DFT results

According to TM, rhombohedral Cs2PbSe2O8 [No. 166] has a formation energy from the elements of -1.31 eV per atom.
At the DFT-HSE06 level, orthorhombic Cd3PbSe4 [No. 47] shows a formation energy from the elements of -0.59 eV per atom.
At the RPA@r²SCAN level, NaHgBiF6 [P3] (remark: doubtful: it includes the strain energy of another functional's geometry) shows a formation energy from the elements of -2.28 eV per atom.
According to DFT-HSE06, orthorhombic PbGe3Si [No. 44] has a formation energy from the elements of 0.19 eV per atom.
At the SevenNet-0 (machine-learned potential) level, orthorhombic Sc3AsS2 [No. 71] shows a formation energy from the elements of -1.73 eV per atom.
According to DFT (LDA), Sr6Te2S3Se [C2] (remark: doubtful: it includes the strain energy of another functional's geometry) has a formation energy from the elements of -2.04 eV per atom.
According to DFT (LDA), rhombohedral Pb3Ge2S3Se2 [No. 160] has a formation energy from the elements of -0.46 eV per atom.
At the DFT-r2SCAN level, hexagonal TlAlO2 [No. 194] shows a formation energy from the elements of -2.15 eV per atom.
At the PET-OMAD-S (machine-learned potential) level, ZrAgGa [P-6m2] shows a formation energy from the elements of -0.37 eV per atom.
According to PET-MAD-S 1.6 (machine-learned potential), tetragonal Tl2AsBi [No. 122] has a formation energy from the elements of 0.12 eV per atom.
According to PET-OMat-S (machine-learned potential), orthorhombic In2Al2N3As [No. 25] has a formation energy from the elements of -0.40 eV per atom.
At the rVV10 level, monoclinic IF [No. 14] shows a formation energy from the elements of -1.17 eV per atom.
According to DFT-r2SCAN, orthorhombic V2Co3Ni [No. 65] has a formation energy from the elements of -0.04 eV per atom.
At the DFT-HSE06 level, cubic LiAg3HfSe4 [No. 215] shows a formation energy from the elements of -0.82 eV per atom.
According to DFT (LDA), ZrV3N4 [I4/mmm] (remark: doubtful: it includes the strain energy of another functional's geometry) has a formation energy from the elements of -1.47 eV per atom.
At the DFT-HSE06 level, hexagonal Ti6AgGe [No. 187] (remark: doubtful: it includes the strain energy of another functional's geometry) shows a formation energy from the elements of -0.14 eV per atom.
At the DFT-HSE06 level, Na2CaSbH [P4/mmm] (remark: doubtful: it includes the strain energy of another functional's geometry) shows a formation energy from the elements of -0.63 eV per atom.
At the DFT-HSE06 level, NaMgAs [P4/nmm] shows a formation energy from the elements of -0.75 eV per atom.
According to DFT-r2SCAN, trigonal SnPtSSe3 [No. 156] (remark: doubtful: it includes the strain energy of another functional's geometry) has a formation energy from the elements of -0.45 eV per atom.
At the DFT (LDA) level, tetragonal Sc2Zn2AsSbO2 [No. 99] (remark: doubtful: it includes the strain energy of another functional's geometry) shows a formation energy from the elements of -1.75 eV per atom.
At the DFT (LDA) level, tetragonal RbCa4P2As [No. 123] shows a formation energy from the elements of -0.89 eV per atom.
According to PET-MAD-S 1.6 (machine-learned potential), rhombohedral Ge2C3 [No. 160] has a formation energy from the elements of 0.69 eV per atom.
According to DFT-r2SCAN, rhombohedral SrSbO3 [No. 148] has a formation energy from the elements of -2.19 eV per atom.
At the DFT-PBEsol level, Ta2TiVSi4 [Pmm2] shows a formation energy from the elements of -0.41 eV per atom.